Computed values

According to r2SCAN, Sc2SnSiO7 (Cm) has a static permittivity of 10.8.

According to r2SCAN, ordered CdS0.5Se0.5 (I-42d) has a computed smallest direct gap of 1.260 eV.